According to r2SCAN+SOC, CaLaAlGaSi₂ (C2/m, monoclinic) (remark: doubtful: it includes the strain energy of another functional's geometry) has an energy relative to the composition-weighted average of CaLaAl₂Si₂ and CaLaGa₂Si₂ in their P3̄m1 forms of 1.279 meV/atom.